wurtzite BeO (space group P63mc), fluorine–hydrogen defect pair (F_O–H_i), Cs geometry, charge q = 0 by HSE06 at r2SCAN's lattice -> average H–Be bond length over 2 bonds to the defect H 1.383 angstrom, average F–Be bond length over 2 bonds to the defect F 1.558 angstrom